Simulation summary

Cr5Ba5O14 [P-3m1], As dopant on an O site (2-fold site), 1 in every 14 substituted by r2SCAN (remark: not the ground state) => total spin moment ms of the cell 11 μB, largest single-site spin moment (m_max) 2.512 μB
InAl7N8 [Pm], O substituting for N (site 2 of 8), 1 in 16 by PBEsol => calculated maximum gap around the Fermi energy 2.062 eV, calculated HOMO-LUMO gap 0.000 eV
BaAuSn [P-6m2] by r2SCAN (remark: doubtful: it relaxed to a cell whose proportions differ from the given one's by over 8%) => elastic constant C13 38.94 GPa, elastic constant C33 31.07 GPa, elastic constant C44 20.74 GPa, Poisson's ratio (Voigt–Reuss–Hill average) 0.335, longitudinal wave velocity of the polycrystalline aggregate 2.685 km/s, transverse elastic wave velocity in the polycrystal 1.337 km/s
CuCaF5 [C2/c], Y dopant on a Ca site, 1 in every 4 substituted by N12 (remark: not the ground state; doubtful: the moment doesn't fit the electron count, so bands are partly filled on this k-mesh) => total spin moment ms of the cell 6.669 μB, largest single-site spin moment (m_max) 0.969 μB
Ni2AuSn2 [P3m1], (11-20) surface, 8.5 Å film by HSE06 => calculated energy gap 0.00 eV
W5Ta3 [Im-3m] by PBEsol => bulk modulus K 279 GPa
Nb2CoSe6 [C2/m] by rev-vdW-DF2 => atomic volume 21.3 Å^3/atom
NiTe(11-20) [R3m], d_slab = 20.7 Å by HSE06 => WF 4.84 eV
Ba3Ti2PbO9 [P-3m1], neutral Pb interstitial, 30-atom cell by HSE06 => calculated maximum gap around the Fermi energy 3.061 eV, calculated HOMO-LUMO gap 3.061 eV
NiEuSi2(001) [Cmcm], d_slab = 4.0 Å by HSE06 (remark: not the ground state) => WF 3.65 eV
CdHgTe2 [P3m1], Zn substituting for Hg (site 2 of 2), 1 in 8 by r2SCAN => a 4.614 Å, lattice parameter c 15.14 Å, average of the 4 shortest interatomic distances from the doping site 2.689 Å, lattice volume change on a per-atom basis -1.346 %
HgPbBaO2Br2 [Cm] by HSE06 => a 12.04 Å, unit-cell parameter b 4.160 Å, lattice parameter c 8.427 Å, crystal density 6.831 g/cm^3, average distance from each atom to its closest neighbor 2.509 Å, angle between the a and c axes of the conventional cell 121.9 degrees
Sr2PtCd3Ga4 [P-4m2] by MS1 => density of states within about 0.4 eV of the Fermi energy 0.409 states/eV per atom
AlGa5InSb7 [Cm], neutral missing Sb atom (site 6 of 7), periodic cell with 28 atoms by r2SCAN => mean outward relaxation of the nearest neighbours around the defect -0.379 Å, greatest distance moved by any host atom 1.140 Å
RuBaO4 [P21/c] by SevenNet-l3i5+D3(BJ) (machine-learned potential) => formation energy from the elements -1.61 eV per atom
BiAuTe(001) [P213], d_slab = 13.8 Å by HSE06 => calculated energy gap 0.00 eV
AlRh2Ta, thin film exposing the (110) face, approx. thickness 10 Å, Ga instead of the outermost Al by HISS => density of states within about 0.2 eV of the Fermi energy 0.500 states/eV per atom
ZrTeS4 [C2/m], 2D sheet, 3L by rVV10 => electron affinity χ 5.11 eV
Au6SrGe(10-10) [R-3m], d_slab = 9.9 Å by HSE06 => calculated energy gap 0.00 eV
SnTi3C [Pm-3m] by r2SCAN => bulk modulus K 159 GPa
YZn2Ga, (10-10) film, about 7 Å thick (on the ordered crystal's own axes) by SG4 => calculated energy gap 0.00 eV
FeMn2B2(101) [P4/mbm], d_slab = 6.4 Å by HSE06 (remark: doubtful) => WF 4.23 eV
MgCaSbI [R-3m] by MACE-MPA-0+D3(BJ) (machine-learned potential) => formation energy from the elements -1.18 eV per atom
Hf4ZrC4 [I4/m], Si substituting for C, 1 in 16 by HSE06 (remark: doubtful: it includes the strain energy of another functional's geometry) => ΔE_sub 2.94 eV
Al9PdAg5 [R3] by optB88-vdW => density of states within about 0.4 eV of the Fermi energy 0.291 states/eV per atom
BiSn5In2Ni4 [P-42m] by r2SCAN => formation energy from the elements -0.11 eV per atom
Pd4Zr3Ge2Si2 [C2/m], neutral antisite Pd on the Ge sublattice, 33-atom supercell, referenced to the pure elements by r2SCAN => E_f 1.19 eV
Au4ZrSc5 [P4/mmm] by PBEsol => calculated energy gap 0.00 eV
Ni4PdLa2Sb3 [P-4m2] by r2SCAN => density of states within about 0.4 eV of the Fermi energy 0.666 states/eV per atom
W2Ta3N5 [Amm2] by optB88-vdW => density of states within about 0.4 eV of the Fermi energy 0.356 states/eV per atom
InCo4O8(001) [F-43m], d_slab = 8.1 Å by r2SCAN => magnetization M 0.08 μ_B/atom
Pt6Ni5P [Immm], Pd substituting for Ni (site 3 of 3), 20% Pd by r2SCAN => density of states within about 0.4 eV of the Fermi energy 0.892 states/eV per atom, spin polarisation near the Fermi level -53.21 %, total spin moment ms of the cell 4.989 μB, largest single-site spin moment (m_max) 1.036 μB